Within LAK on r2SCAN geometries, Si3Ge (P-4m2) with As on 6.25% of the Ge sites (7.5×10²⁰ cm⁻³) (ordered alloy, periodic array of neutral dopants, at the undoped r2SCAN lattice, no spin-orbit coupling) (remark: the same calculation in HSE06 missed its lab check) is found to have an optical mass for the same number of electrons added to the frozen bands of the undoped host of 0.456 m_0 and a bare plasma frequency ωp of the pristine host under rigid-band n-type doping to the same carrier density of 1.51 eV. [GeF(OH)5]²⁻(aq) + HF(aq) ⇌ [GeF2(OH)4]²⁻(aq) + H2O was studied in ωB97M-V/SMD//B3LYP-D4 with 12 explicit outer waters plus a DLPNO-CCSD(T) correction found without them (remark: not checked against measurements, and ωB97M-V/SMD's mean absolute error on binding constants is 1.8 log units), where its logarithmic equilibrium constant log K at 25 °C equals 5.6. Within DFT (LDA), the RP-type layered perovskite Ca2HfO4 (Pbca (No. 61), (001) film strained biaxially by 0%, axes of the Ruddlesden-Popper aristotype cell, a ≤ b) (remark: not checked against measurements) is found to have an a-axis lattice constant of 3.982 Å, a lattice parameter b of 3.982 Å, a c-axis lattice constant of 11.640 Å, a volume per f.u. of 92.28 Å³ and an average M–X–M angle between connected octahedra of 147.1 deg. Within PBE0-D3(BJ)//ωB97X-D3(BJ), the gas-phase dissociation ZnCl(hfac) → Zn(hfac) + Cl (hfac: hexafluoroacetylacetonato) (remark: not checked against measurements) is found to have a BDE(0 K) of 4.39 eV. Within HSE06 ΔSCF on r2SCAN geometries, H in an interstitial position next to Al at the Hf position in ordered Hf0.5Zr0.5O2 [Pc] (polar orthorhombic phase, Hf and Zr in alternate (001) planes, charge -2, atom: Zr with 1 H at 1.97 Å and 7 O at 2.04 to 2.39 Å, 2.0 Å from the defect) (remark: such values missed their lab check, which had only other elements) is found to have a Zr 3d core-level shift relative to the perfect crystal of -0.66 eV. Within ωB97M-V//ωB97X-D3(BJ), gaseous Mo(cod)(CO)3 (name: tricarbonyl(1,5-cyclooctadiene)molybdenum) (remark: not checked against measurements) is found to have a vertical ionisation energy (VIE) of 6.91 eV, a VEA of 1.06 eV, an EA_ad of 1.33 eV and a vertical electron detachment energy of the anion of 1.68 eV. An inhibitor layer of 1,3-diisopropylimidazol-2-ylidene (bound by IiPr + H* → C9H17N2*) on amorphous SiO2 with 4.1 OH per nm² (1.45 nm² cell) was studied in ωB97M-V//r2SCAN+rVV10 (remark: r2SCAN+rVV10 missed its lab check on layers' densities and losses; one more molecule would fit; one patch of a glass that a learned potential made; the slab has a lower form), where its reaction energy per added molecule from 0 to 0.7 per nm² equals -2.44 eV and its reaction energy per added molecule from 0.7 to 1.4 per nm² equals -1.71 eV. Within r2SCAN+rVV10 + SOC, an adatom of Sc on free-standing monolayer h-BN (remark: such values missed their lab check) is found to have a trap level Et − Ev (2+/+) of -1.33 eV, an absolute (+2/+1) transition level (vacuum level = 0) of -7.38 eV, a trap level Et − Ev (+/0) of 2.02 eV and an absolute (+1/0) transition level (vacuum level = 0) of -4.02 eV. A vacant Zn site next to Al at the Zn position in wurtzite ZnO [P63mc] (charge 0, spin 1/2, about C1 symmetry, nucleus: O with 3 Zn at 2.00 to 2.01 Å, with the most spin) was studied in DFT-HSE06, where its atomic p spin population ρp (PAW sphere) equals 0.688 electrons. Within harmonic transition-state theory on rev-vdW-DF2, the reaction CHOH* → CH* + OH* on Ni/Si-terminated NiSi(010) (axes b < a < c) (remark: this method missed its lab check on barriers) is found to have a log₁₀ of the forward rate constant kf (s⁻¹) at 200 °C of 10.6, a log₁₀ of the forward rate constant kf (s⁻¹) at 300 °C of 11.1, a log₁₀ of the forward rate constant kf (s⁻¹) at 400 °C of 11.4 and a log10(k_rev/s⁻¹) at 300 °C, per site at unit coverages of -2.2. Within rev-vdW-DF2//r2SCAN+rVV10, the reaction [C5H14NSi]* + Mo(NtBu)2(NMe2)2 → NMe2* + [C5H14NSi]Mo(NtBu)2(NMe2)* (Mo(NtBu)2(NMe2)2 = bis(tert-butylimido)bis(dimethylamido)molybdenum) at a full inhibitor layer of (dimethylamino)trimethylsilane (bound by SiMe3(NMe2) → SiC5H14N* + ½ H2; 2.0 per nm²) on clean W(110) surface (1.48 nm² supercell) (remark: not checked against measurements; its electronic state is in doubt) is found to have an activation barrier from the adsorbed state of 2.34 eV. Within binary-encounter-Bethe (BEB) theory on Hartree-Fock orbitals with an ωB97M-V threshold, gaseous Hf(NEtMe) (name: (ethylmethylamido)hafnium) (remark: not checked against measurements; Hartree-Fock's electronic state may differ from DFT's) is found to have a total cross section for ionization by electron impact at 8 eV of 1.19 Å², a total cross section for ionization by electron impact at 10 eV of 2.66 Å², a total cross section for ionization by electron impact at 12 eV of 4.03 Å², a total cross section for ionization by electron impact at 15 eV of 5.89 Å², a total cross section for ionization by electron impact at 20 eV of 9.13 Å² and a total cross section for ionization by electron impact at 30 eV of 13.3 Å². Within DFT-r2SCAN, a freestanding 1.3-nm-thick (0001)-oriented thin film of TaN [P-6m2] (9 atomic layers thick, Ta-terminated top and bottom, current in the [11-20] direction at 300 K, site-projected within atomic spheres) (remark: magnetic here, unlike the bulk, perhaps spuriously; functionals differ widely on its moments; another spin state competes) is found to have a layer-resolved ballistic conductance fraction (layer 1 from the top, Ta plane) of 42.8 %, a layer-resolved ballistic conductance fraction (layer 2 from the top, N plane) of 1.4 %, a layer-resolved ballistic conductance fraction (layer 3 from the top, Ta plane) of 4.3 %, a layer-resolved ballistic conductance fraction (layer 4 from the top, N plane) of 0.3 % and a layer-resolved ballistic conductance fraction (layer 5 from the top, Ta plane) of 2.6 %. Within r2SCAN+rVV10, tetragonal (P42/nmc) Hf0.5Zr0.5O2 with Ca on 3.12% of the cation sites and compensating vacancies on 1.56% of the O sites (stress-free, one quasi-random Zr16Hf15CaO63 cell) (remark: this method missed its lab check) is found to have a relative energy with respect to the ferroelectric Pca2_1 phase of 35.3 meV per formula unit. Ni(dmap)2 adsorbed on Ni-terminated δ-Ni2Si(100) (axes b < a < c) (dmap: 1-dimethylamino-2-propoxide) was studied in r2SCAN+rVV10//rev-vdW-DF2 (remark: the same calculation in rev-vdW-DF2 missed its lab check), where its adsorption energy, with more negative values meaning stronger binding equals -3.05 eV and its E_f [Ni(s)/CH4(g)/H2O(g)/NH3(g)/H2(g) references] equals 7.78 eV. the reaction Ru(acac)3* → Ru(CH3C(O)CHC(CH2)O)(acac)2* + H* on Ru(0001) precovered with 0.6 acac per nm² (1.59 nm² cell, acac: acetylacetonate) was studied in RPBE//rev-vdW-DF2 (remark: any barrier to entering the layer is left out), where its transition-state energy referenced to the vapour-phase reactant equals 1.54 eV. A vacant C site next to Mg at the Si position in 4H-SiC (hk pair with h on the C sublattice and k on the Si sublattice, net magnetic moment 0 μB when the charge is 0 and 1 μB when it is -1) was studied in r2SCAN + one-dimensional multiphonon theory with HSE06 coupling (remark: other routes probably dominate; such values missed their lab check badly, and real capture can be far faster), where its σp (direct multiphonon, 300 K, q = -1) equals 2.7e-22 cm². A C atom (bonded to 3 H and C) of intact adsorbed EtOH on a-Al2O3 (7.2 F/nm²) (adsorbed at an areal density of 0.90/nm²) was studied in r2SCAN ΔSCF on r2SCAN+rVV10 geometries (remark: not checked against measurements; one small patch, and a learned potential made the glass; the surface is metastable, as it has a lower form), where its core-level C 1s binding-energy shift (relative to C bonded to 3 H and C in gaseous EtOH) equals 0.85 eV, its initial-state part of the C 1s shift (relative to C bonded to 3 H and C in gaseous EtOH) equals 1.69 eV and its final-state (screening) part of the C 1s shift (relative to C bonded to 3 H and C in gaseous EtOH) equals -0.84 eV. Within HSE06-D3//r2SCAN+rVV10, O2/β-Si3N4(0001) with 6.0 NH2 and 6.0 NH per nm² (undissociated, 0.67 molecules/nm²) (remark: not checked against measurements) is found to have an Ead (negative values indicate attraction to the surface) of -0.10 eV. Within scalar-relativistic LDA, a neutral He atom interacting with a neutral Rh atom in vacuum (zero of energy at infinitely separated atoms, lowest electronic state obtained) (remark: not checked against measurements) is found to have a two-body interaction energy at 2.2 Å separation of -0.192 eV, a two-body interaction energy at 2.4 Å separation of -0.112 eV, a two-body interaction energy at 2.6 Å separation of -0.082 eV and a two-body interaction energy at 2.8 Å separation of -0.058 eV. gaseous Si(NsBu2)⁺ (singlet, cation of: (di-sec-butylamido)silicon) was studied in ωB97X-D3(BJ), where its zero-point vibrational energy (ZPVE) equals 6.920 eV. Within r2SCAN on r2SCAN+rVV10 geometries, a free-standing (110) film of 8 cation layers cut from polar orthorhombic (Pca21) ZrO2 (polar axis c, with 3 × (O replaced by 2 F) on each face per 37 Å² cell) (remark: not checked against measurements) is found to have a parent bulk phase energy with the monoclinic (P21/c) bulk set to zero of 50.0 meV per cation. initially bare diamond(100), with symmetric dimers (2×1), after adsorbing 2.0 F per nm² (1.01 nm² cell) was studied in RPBE//r2SCAN+rVV10 (remark: r2SCAN+rVV10 missed its lab check on level shifts; r2SCAN+rVV10's magnetism here may be an artefact), where its change in the vacuum level from the unmodified surface, with potentials aligned deep in the slab equals 0.24 eV. Within r2SCAN+rVV10 on r2SCAN geometries, (100) cleavage of SrTiO3 [Pm-3m] (cubic perovskite structure, cut between atomic planes 1.95 Å apart, with Sr and O outermost on one side and Ti and O on the other) (remark: not checked against measurements; in r2SCAN the structure is unstable, or nearly so, even before it's strained; may depend on the slab's thickness) is found to have a relaxed cleavage energy (sum over both faces, 1×1 cell) of 2.86 J m-2 and a rigid W_sep (both faces together, unrelaxed) of 3.25 J m-2.